{"compound": "tetragonal Sr4CaCdAl14", "space_group": "I-42m", "method": "vdW-DF", "remark": "doubtful: it includes the strain energy of another functional's geometry", "mixing enthalpy with respect to P-4m2 Sr2CaAl7 and P-4m2 Sr2CdAl7 [meV atom⁻¹]": 9.361}